DFT-PBE run on NaLaSn2O6 (I-42m, #121) finished: ΔEf = -2.09 eV/atom
DFT-PBEsol run on spinel ZnNi2O4 finished: ΔEf = -1.06 eV/atom
PBE+U run on CuMnAsO4 (Pnma, #62) finished: ΔEf = -1.54 eV/atom
PBE+U run on GdHf2Al2 (P4_2/mnm, #136) finished: ΔEf = -0.25 eV/atom
LAK run on ordered YTa0.5Nb0.5O4 (C2, #5) (remark: doubtful: it includes the strain energy of another functional's geometry) finished: ΔEf = -3.56 eV/atom
DFT-PBE run on BaBeTe2 (P3m1) finished: ΔEf = -0.57 eV/atom
PET-OMat-S (machine-learned potential) run on Ir2GeSi (P21/m) finished: ΔEf = -0.51 eV/atom
DFT-PBE run on La2PdNiSi4 (Amm2, #38) (remark: doubtful: it includes the strain energy of another functional's geometry) finished: ΔEf = -0.67 eV/atom
PET-OMat-S (machine-learned potential) run on Ga2AlN3 (P6_3mc, #186) finished: ΔEf = -0.83 eV/atom
WC run on CoPdNiSi6 (Imm2, #44) (remark: doubtful: it includes the strain energy of another functional's geometry) finished: ΔEf = -0.44 eV/atom
DFT-PBE run on CuSnO2 (P4mm, #99) (remark: doubtful: it includes the strain energy of another functional's geometry) finished: ΔEf = -0.79 eV/atom
SevenNet-l3i5 (machine-learned potential) run on CdZnSnO4 (Pmma, #51) finished: ΔEf = -1.42 eV/atom